With r²SCAN+rVV10, we obtain for Ge3SiTe4 (Pmn21) a net spin moment of 0.00 μB per atom.

Calculations on L12 Ni3Pd with r2SCAN meta-GGA yield an average volume per atom of 11.7 Å^3/atom.

With r2SCAN meta-GGA, we obtain for PbHf7Zr8O32 (I-42m) a bulk elastic modulus of 178 GPa.

Calculations on InBrCl2 (Fddd) with r²SCAN+rVV10, averaged at 300 K yield an average hole effective mass of 1.38 m_e.

Calculations on CsZn4As3 (P4/mmm) with G0W0 from r²SCAN (with r²SCAN's spin-orbit coupling added) yield a theoretical minimum direct band gap (G0W0+SOC) of 0.64 eV and a theoretical G₀W₀+SOC gap difference Eg(direct) − Eg(fundamental) of 0.00 eV.

With the study of doping limits (r²SCAN, against HSE06's band edges), we obtain for Tb3BiO6 (Ia-3) a p-type Fermi-level pinning energy above the valence-band maximum of 0.26 eV and an E_CBM − E_pin for n-type doping of 1.73 eV.

Calculations on BiPO4 (I41/amd) with r2SCAN meta-GGA yield a ρ_calc of 6.43 g/cm³, a formation energy with respect to competing phases of 31 meV/atom and an E_coh of 4.90 eV/atom. Measurements on BiPO4 (P21/m) find a density of 6.323 g/cm³.

Calculations on CsV14S4 (P4/mmm) with r2SCAN meta-GGA (remark: the magnetic order is undecided) yield a maximum local magnetic moment of 0.93 μ_B, a Js of 0.03 T and an absolute DOS spin polarization at EF of 22 %.